{"compound": "2×1-reconstructed Si(001), otherwise Cl-terminated", "system": "reaction PH2C(CH3)3(g) → PHC(CH3)3* + H* (dissociative adsorption) at the two atoms of one dimer (bare Si and bare Si), 2.36 nm² supercell", "method": "r²SCAN+rVV10", "interatomic distance of the newly created P-Si bond in the reaction product [angstrom]": 2.27, "interatomic distance of the newly created H-Si bond in the reaction product [angstrom]": 1.49}